Zn₂GaAsO₆ [C2/c, #15] / r²SCAN / elastic stiffness C44 104 GPa / elastic stiffness C55 54.2 GPa / elastic stiffness C66 31.1 GPa / elastic stiffness C15 7.6 GPa / elastic stiffness C25 25.2 GPa / elastic stiffness C35 -28.0 GPa
Y₆BiAs₃Se₂ [C2/m, #12] / r²SCAN+rVV10 / elastic stiffness C46 -9.0 GPa
Sr₃CaGa₂ [Immm, #71] / r²SCAN / elastic stiffness C11 32.8 GPa / elastic stiffness C12 12.1 GPa / elastic stiffness C13 17.0 GPa / elastic stiffness C22 33.3 GPa / elastic stiffness C23 18.3 GPa / elastic stiffness C33 48.9 GPa
Sr₂CuAg [P2₁/m, #11] / r²SCAN / elastic stiffness C11 43.6 GPa / elastic stiffness C12 22.4 GPa / elastic stiffness C13 17.7 GPa / elastic stiffness C22 53.6 GPa / elastic stiffness C23 23.2 GPa / elastic stiffness C33 48.7 GPa
Na2VOF4 [C2/c] / r²SCAN+U / elastic stiffness C11 90.4 GPa / elastic stiffness C12 20.2 GPa / elastic stiffness C13 39.7 GPa / elastic stiffness C22 66.1 GPa / elastic stiffness C23 26.6 GPa / elastic stiffness C33 91.0 GPa
NaCdPO₄ [Pnma, #62] / r²SCAN / elastic stiffness C11 118 GPa / elastic stiffness C12 71.6 GPa / elastic stiffness C13 63.1 GPa / elastic stiffness C22 145 GPa / elastic stiffness C23 58.7 GPa / elastic stiffness C33 141 GPa
La₃Co₄Ga₂ [C2/m, #12] / r²SCAN / elastic stiffness C44 34.2 GPa / elastic stiffness C55 23.5 GPa / elastic stiffness C66 22.6 GPa / elastic stiffness C15 -9.5 GPa / elastic stiffness C25 17.5 GPa / elastic stiffness C35 20.0 GPa
Y₂RhAuAl₄ [Amm2, #38] / r²SCAN / elastic stiffness C11 152 GPa / elastic stiffness C12 94.8 GPa / elastic stiffness C13 41.4 GPa / elastic stiffness C22 188 GPa / elastic stiffness C23 72.6 GPa / elastic stiffness C33 148 GPa
C₁₂H₁₂N₂O₁₆Yb₂ [P-1, #2] / r²SCAN+rVV10 / elastic stiffness C11 57.7 GPa / elastic stiffness C12 36.7 GPa / elastic stiffness C13 37.7 GPa / elastic stiffness C22 68.4 GPa / elastic stiffness C23 35.7 GPa / elastic stiffness C33 59.8 GPa
Sc₃Ta₂NbC₆ [C2/m, #12] / r²SCAN / elastic stiffness C46 14.1 GPa
MgAg12Al6 [R-3] / r²SCAN / elastic stiffness C11 160 GPa / elastic stiffness C12 83.3 GPa / elastic stiffness C13 69.9 GPa / elastic stiffness C33 172 GPa / elastic stiffness C44 28.5 GPa / elastic stiffness C14 2.8 GPa
FeSn2 [Fddd] / r²SCAN / elastic stiffness C11 116 GPa / elastic stiffness C12 44.2 GPa / elastic stiffness C13 60.4 GPa / elastic stiffness C22 120 GPa / elastic stiffness C23 65.7 GPa / elastic stiffness C33 122 GPa